cubic Ge [Fd-3m], Sn_Ge at the 90° Shockley partial, Burgers vector 1/6⟨112⟩, line along ⟨110⟩, glide plane (111), core structure: glide set, with the double-period reconstruction, one defect per 16.1 Å of line | DFT-r2SCAN | nearest-neighbor distance of Sn at the dislocation core, charge state 0 2.62 Å | Löwdin Q(Sn), core site, charge state 0 0.25 e | distance from the dislocation core center to the most stable site, q = 0 4.2 Å | excess Voronoi volume of its most stable site in the clean dislocation core, for charge state 0 7.2 %
cubic Si [Fd-3m], Sn_Si at the 30° Shockley partial, Burgers vector 1/6⟨112⟩, line along ⟨110⟩, glide plane (111), core structure: glide set, with its core atoms paired along the line, one defect per 15.4 Å of line | DFT-r2SCAN | nearest-neighbor distance of Sn at the dislocation core, charge state 0 2.52 Å | Löwdin Q(Sn), core site, charge state 0 0.17 e | distance from the dislocation core center to the most stable site, q = 0 3.3 Å | excess Voronoi volume of its most stable site in the clean dislocation core, for charge state 0 5.3 %